## MnFe2Pd5 intermetallic (space group Pbam)
DFT-r2SCAN results
mean Bader charge (Mn): 0.89 e
mean Bader charge (Fe): 0.74 e
mean Bader charge (Pd): -0.47 e

## In6SnBr8 (space group R-3), 119Sn Mössbauer spectrum
r²SCAN+rVV10 results
isomer shift against CaSnO3 or SnO2 (Sn): 4.17 mm/s
quadrupole splitting (Sn): -0.09 mm/s
field gradient Vzz (Sn): 1.12 ×10²¹ V/m²
field gradient's asymmetry (Sn): 0.00

## MgHf2O5 (magnesium hafnium oxide) (space group Cmcm)
DFT-HSE06 results
calculated least direct gap: 6.45 eV
calculated band gap with spin-orbit coupling: 6.44 eV
calculated least direct gap with spin-orbit coupling: 6.44 eV

## Cs2Pb2Ti2O7 (cesium lead titanium oxide) (space group P-3m1)
DFT-r2SCAN results
mean Bader charge (Cs): 0.87 e
mean Bader charge (Pb): 1.25 e
mean Bader charge (Ti): 2.22 e
mean Bader charge (O): -1.24 e

## BaSrLa2Ir (space group P4/mmm), 193Ir Mössbauer spectrum
DFT-r2SCAN results
isomer shift against Ir metal (Ir): 3.48 mm/s

## Zr2AlSn3 intermetallic (space group Amm2)
DFT-r2SCAN results
electrons per atom (filled shells, Zr 4d): 3.3
band centre from the Fermi level (filled shells, Zr 4d): -1.97 eV
electrons per atom (filled shells, Al 3p): 2.1
band centre from the Fermi level (filled shells, Al 3p): -3.35 eV
electrons per atom (filled shells, Sn 5s): 1.3
band centre from the Fermi level (filled shells, Sn 5s): -7.61 eV

## HfMnAu6 intermetallic (space group C2/m)
DFT-r2SCAN results
states at the Fermi level: 0.33 per eV per atom

## SrBi intermetallic (space group P6_3/mmc)
r²SCAN+rVV10 results
permittivity at 633 nm (ε1): 5.4
permittivity at 633 nm (ε2): 1.4